formula; symmetry; system; method; calculated energy gap [eV]; expt.
MnFeCo2; Pmm2, No. 25; -; OFR2; 0.00; -
S; R-3, No. 148; -; HSE06+D3; 3.01; S (orthorhombic, Fddd): band gap = 2.6 eV
epsilon-Bi2O3; Pccn, No. 56; NSP calculation; r²SCAN+rVV10; 2.60; Bi2O3 (P21/c): band gap = 2.8 eV (approximate)
Li2CuFeRh4O9; Cm, No. 8; -; r²SCAN+U; 0.85; -
YScHfSe5; P2/c, No. 13; -; r²SCAN+rVV10; 0.77; -
Ca3RhBi3; P-3m1, No. 164; -; DFT (r2SCAN); 0.00; -
B28C3; P1; start: r²SCAN; GW (G0W0@r²SCAN); 2.38; -
KCuS; Pnma; -; hybrid DFT (HSE06); 2.94; -